According to r2SCAN+D3(BJ), NaLi3H12Si8O24 in P1 (remark: doubtful: it includes the strain energy of another functional's geometry) has an enthalpy of mixing ΔH_mix from the Fdd2 end members NaH3Si2O6 and LiH3Si2O6 of 0.710 meV per atom.